Simulation summary

Compound & Case & Functional & Remark & Result \\
\hline
Si–O bond cleavage in Si(OH)$_{2}$F-OSiH$_{3}$ (a cluster model of SiO$_{2}$) by OH⁻ in aqueous solution & microsolvated by 6 extra waters, 1 mol/L etchant, associative route & r²SCAN-D4/SMD//B3LYP-D4 & this method missed its lab check; in ωB97M-V/SMD it lies below a neighboring minimum, so is no barrier from that side & Gibbs energy of the second transition state relative to the separated reactants (H transfer, 25 °C) 13.0 kJ/mol; Gibbs energy of the third transition state relative to the separated reactants (2 H transfers, 25 °C) 9.1 kJ/mol \\
rupture of the Si–N linkage of SiF$_{3}$–NHSiH$_{3}$ (a molecular model of silicon nitride) on reaction with the F⁻ ion in water & microsolvated by 2 extra waters, 1 mol/L etchant, associative route & LC-ωPBE-D3(BJ)/SMD//B3LYP-D4 & this method missed its lab check; in ωB97M-V/SMD it lies below a neighboring minimum, so is no barrier from that side & Gibbs energy of the second transition state relative to the separated reactants (Si-O forms, 25 °C) -2.5 kJ/mol \\